First-principles data

HSE06 gives the (110) surface of Ag2GeTe3 [Cmc21] (19.8 Å film) an electron affinity of 4.4 eV.
rev-vdW-DF2 predicts that a sheet of ZrTeSe4 [P2/m] (1 layer) has an electron affinity of 4.9 eV.
r2SCAN predicts that the (010) surface plane of Ag₂AuGaF₆ [C2/m] (8.5 Å slab) has an electron affinity of 4.9 eV.
PBEsol gives the (010) surface plane of Ba₄SbBr₅ [C2/m] (7.4 Å slab) an electron affinity of 2.3 eV.